trigonal Cd1 Hg1 Mg2 Te4 [P3m1], +2% (0001) biaxial strain, out-of-plane dimension fixed | HSE06 (remark: doubtful: two programs disagree under PBEsol) | computed bandgap energy 1.21 eV
orthorhombic Al1 Ga2 Y6 Zn3 [Immm], ε_[001] = +2.4%, uniaxial | PBEsol | density of states within about 0.4 eV of the Fermi energy 0.648 states/eV per atom | strain energy 4.211 meV/atom | axial stress under uniaxial loading (tensile positive) 2.578 GPa
LaAlPAs [P-4m2], on the lattice of InAlPAs | r²SCAN | density of states within about 0.2 eV of the Fermi energy 0.106 states/eV per atom
monoclinic C4 Cs2 K1 Pt2 Rb1 [Cm], -3% (010) biaxial strain, out-of-plane dimension fixed | HSE06 | computed bandgap energy 1.68 eV
NaLiSnF6 [P312], on the lattice of NaLiTiF6 | r²SCAN | lowest q = 0 optical phonon frequency ν_opt (minus sign if imaginary) 103.2 cm^-1 | average high-frequency dielectric constant 2.091 | long-wavelength index of refraction (isotropic average) 1.446 | ne − no -0.002
tetragonal In2 S2 Se1 [I41md] | TASK | electron effective mass 0.39 m₀
Cu2Al2SO3 [Pm] | LDA+U (remark: doubtful: it includes the strain energy of another functional's geometry) | excess enthalpy over a mechanical mixture of R-3m CuAlO2 and R-3m CuAlS2 148.1 meV/atom
monoclinic As1 In2 P1 [P21/m] | GFN1-xTB (tight binding) | lowest q = 0 optical phonon frequency ν_opt (minus sign if imaginary) 22.68 cm^-1
tetragonal Au4 Ba1 Pd2 [I4/mmm] | PET-MAD-S 1.6 (machine-learned potential) | shear modulus (VRH average) 25.43 GPa | E_Hill 70.34 GPa | second-order elastic constant C11 129.2 GPa | second-order elastic constant C12 103.8 GPa | second-order elastic constant C13 68.33 GPa | second-order elastic constant C33 163.9 GPa
W2Nb2Si3Ge [Pm] | PET-OMAD-S (machine-learned potential) (remark: without LO-TO splitting) | highest phonon wavenumber at q = 0 (without LO–TO splitting) 427 cm^-1
PbZnS2 [Pmn21], at 2 GPa | r2SCAN+rVV10 | computed bandgap energy 0.42 eV
cubic C1 Mg1 Ta3 [Pm-3m] | PET-MAD-S 1.6 (machine-learned potential) | volume 15.9 A^3/atom
YAsTe [P4/nmm] | HSE06 | computed bandgap energy 0.00 eV
orthorhombic Au2 Hg1 Se2 Si1 Te2 [Fmm2] | r²SCAN (remark: without LO-TO splitting) | highest phonon wavenumber at q = 0 (without LO–TO splitting) 368 cm^-1
trigonal Hg3 S2 Se1 [P31m], fixed Cd3S2Se cell | TASK | computed bandgap energy 0.17 eV
cubic Ca6 O8 Zr1 [Fm-3m] | r²SCAN | ΔHf -3.33 eV per atom